{"compound": "Sc2NiOs3", "space_group": "R-3m", "method": "r²SCAN", "Ni quadrupolar coupling constant CQ (absolute value) [MHz]": 9.69, "highest nuclear quadrupole resonance frequency of nickel [MHz]": 4.84}